BaCa₂ZnO₄ in Cmmm | LDA (remark: doubtful: the cell and its end members may not have kept one structure) | ΔE_mix vs. Cmmm Ca₃ZnO₄ and Cmmm Ba₃ZnO₄ 42.82 meV/atom